gaseous InMeF(dmp), name: (3-dimethylaminopropyl)fluoro(methyl)indium by G0W0@ωB97X-D3(BJ)//ωB97X-D3(BJ) (remark: not checked against measurements) -> ionization energy of occupied level 2, counted from the highest, degenerate levels grouped 9.8 eV, ionization energy of occupied level 3, counted from the highest, degenerate levels grouped 10.9 eV, ionization energy of occupied level 4, counted from the highest, degenerate levels grouped 11.7 eV, ionization energy of occupied level 5, counted from the highest, degenerate levels grouped 12.2 eV, ionization energy of occupied level 6, counted from the highest, degenerate levels grouped 12.4 eV, ionization energy of occupied level 7, counted from the highest, degenerate levels grouped 13.0 eV
gaseous [AlMe2Cl]2, name: chlorodimethylaluminium dimer by G0W0@ωB97X-D3(BJ)//ωB97X-D3(BJ) (remark: not checked against measurements) -> ionization energy of occupied level 2, counted from the highest, degenerate levels grouped 10.4 eV, ionization energy of occupied level 3, counted from the highest, degenerate levels grouped 11.2 eV, ionization energy of occupied level 4, counted from the highest, degenerate levels grouped 11.9 eV, ionization energy of occupied level 5, counted from the highest, degenerate levels grouped 12.4 eV, ionization energy of occupied level 6, counted from the highest, degenerate levels grouped 12.8 eV, ionization energy of occupied level 7, counted from the highest, degenerate levels grouped 13.3 eV
gaseous GaF2Cl, name: chlorodifluorogallium by G0W0@ωB97X-D3(BJ)//ωB97X-D3(BJ) (remark: not checked against measurements) -> ionization energy of occupied level 2, counted from the highest, degenerate levels grouped 14.3 eV, ionization energy of occupied level 3, counted from the highest, degenerate levels grouped 15.0 eV, ionization energy of occupied level 4, counted from the highest, degenerate levels grouped 15.5 eV, ionization energy of occupied level 5, counted from the highest, degenerate levels grouped 15.7 eV, ionization energy of occupied level 6, counted from the highest, degenerate levels grouped 16.0 eV, ionization energy of occupied level 7, counted from the highest, degenerate levels grouped 17.8 eV
gaseous SnH2Me2, name: dihydridodimethyltin by G0W0@ωB97X-D3(BJ)//ωB97X-D3(BJ) (remark: not checked against measurements) -> ionization energy of occupied level 2, counted from the highest, degenerate levels grouped 10.8 eV, ionization energy of occupied level 3, counted from the highest, degenerate levels grouped 11.3 eV, ionization energy of occupied level 4, counted from the highest, degenerate levels grouped 14.2 eV, ionization energy of occupied level 5, counted from the highest, degenerate levels grouped 14.4 eV, ionization energy of occupied level 6, counted from the highest, degenerate levels grouped 16.1 eV, ionization energy of occupied level 7, counted from the highest, degenerate levels grouped 22.3 eV
gaseous TeH(OMe), name: hydrido(methoxo)tellurium by G0W0@ωB97X-D3(BJ)//ωB97X-D3(BJ) (remark: not checked against measurements) -> ionization energy of occupied level 2, counted from the highest, degenerate levels grouped 10.6 eV, ionization energy of occupied level 3, counted from the highest, degenerate levels grouped 11.6 eV, ionization energy of occupied level 4, counted from the highest, degenerate levels grouped 12.6 eV, ionization energy of occupied level 5, counted from the highest, degenerate levels grouped 15.2 eV, ionization energy of occupied level 6, counted from the highest, degenerate levels grouped 15.7 eV, ionization energy of occupied level 7, counted from the highest, degenerate levels grouped 20.0 eV
gaseous Sn(CH2SiMe3)Cl3, name: trichloro(trimethylsilylmethyl)tin by G0W0@ωB97X-D3(BJ)//ωB97X-D3(BJ) (remark: not checked against measurements) -> ionization energy of occupied level 2, counted from the highest, degenerate levels grouped 11.3 eV, ionization energy of occupied level 3, counted from the highest, degenerate levels grouped 11.7 eV, ionization energy of occupied level 4, counted from the highest, degenerate levels grouped 12.1 eV, ionization energy of occupied level 5, counted from the highest, degenerate levels grouped 13.0 eV, ionization energy of occupied level 6, counted from the highest, degenerate levels grouped 13.4 eV, ionization energy of occupied level 7, counted from the highest, degenerate levels grouped 14.0 eV
gaseous TeCl(OMe), name: chloro(methoxo)tellurium by G0W0@ωB97X-D3(BJ)//ωB97X-D3(BJ) (remark: not checked against measurements) -> ionization energy of occupied level 2, counted from the highest, degenerate levels grouped 11.1 eV, ionization energy of occupied level 3, counted from the highest, degenerate levels grouped 11.5 eV, ionization energy of occupied level 4, counted from the highest, degenerate levels grouped 12.2 eV, ionization energy of occupied level 5, counted from the highest, degenerate levels grouped 12.5 eV, ionization energy of occupied level 6, counted from the highest, degenerate levels grouped 13.1 eV, ionization energy of occupied level 7, counted from the highest, degenerate levels grouped 15.4 eV
gaseous ZnCl(OSiH3), name: chloro(siloxo)zinc by G0W0@ωB97X-D3(BJ)//ωB97X-D3(BJ) (remark: not checked against measurements) -> ionization energy of occupied level 2, counted from the highest, degenerate levels grouped 12.1 eV, ionization energy of occupied level 3, counted from the highest, degenerate levels grouped 13.5 eV, ionization energy of occupied level 4, counted from the highest, degenerate levels grouped 13.5 eV, ionization energy of occupied level 5, counted from the highest, degenerate levels grouped 13.5 eV, ionization energy of occupied level 6, counted from the highest, degenerate levels grouped 14.5 eV, ionization energy of occupied level 7, counted from the highest, degenerate levels grouped 17.5 eV
gaseous ZnMe2(NMe3), name: dimethyl(trimethylamine)zinc by G0W0@ωB97X-D3(BJ)//ωB97X-D3(BJ) (remark: not checked against measurements) -> ionization energy of occupied level 2, counted from the highest, degenerate levels grouped 9.1 eV, ionization energy of occupied level 3, counted from the highest, degenerate levels grouped 11.2 eV, ionization energy of occupied level 4, counted from the highest, degenerate levels grouped 12.5 eV, ionization energy of occupied level 5, counted from the highest, degenerate levels grouped 12.6 eV, ionization energy of occupied level 6, counted from the highest, degenerate levels grouped 12.8 eV, ionization energy of occupied level 7, counted from the highest, degenerate levels grouped 12.9 eV
gaseous Zn(O2CH)2, name: bis(formato)zinc by G0W0@ωB97X-D3(BJ)//ωB97X-D3(BJ) (remark: not checked against measurements) -> ionization energy of occupied level 2, counted from the highest, degenerate levels grouped 12.0 eV, ionization energy of occupied level 3, counted from the highest, degenerate levels grouped 12.4 eV, ionization energy of occupied level 4, counted from the highest, degenerate levels grouped 13.6 eV, ionization energy of occupied level 5, counted from the highest, degenerate levels grouped 15.6 eV, ionization energy of occupied level 6, counted from the highest, degenerate levels grouped 16.3 eV, ionization energy of occupied level 7, counted from the highest, degenerate levels grouped 16.7 eV
gaseous Te(SMe)2, name: bis(methanethiolato)tellurium by G0W0@ωB97X-D3(BJ)//ωB97X-D3(BJ) (remark: not checked against measurements) -> ionization energy of occupied level 2, counted from the highest, degenerate levels grouped 9.2 eV, ionization energy of occupied level 3, counted from the highest, degenerate levels grouped 11.0 eV, ionization energy of occupied level 4, counted from the highest, degenerate levels grouped 11.2 eV, ionization energy of occupied level 5, counted from the highest, degenerate levels grouped 12.5 eV, ionization energy of occupied level 6, counted from the highest, degenerate levels grouped 13.3 eV, ionization energy of occupied level 7, counted from the highest, degenerate levels grouped 15.0 eV
gaseous AlMe2Et, name: ethyldimethylaluminium by G0W0@ωB97X-D3(BJ)//ωB97X-D3(BJ) (remark: not checked against measurements) -> ionization energy of occupied level 2, counted from the highest, degenerate levels grouped 10.1 eV, ionization energy of occupied level 3, counted from the highest, degenerate levels grouped 12.4 eV, ionization energy of occupied level 4, counted from the highest, degenerate levels grouped 12.9 eV, ionization energy of occupied level 5, counted from the highest, degenerate levels grouped 13.6 eV, ionization energy of occupied level 6, counted from the highest, degenerate levels grouped 13.9 eV, ionization energy of occupied level 7, counted from the highest, degenerate levels grouped 14.6 eV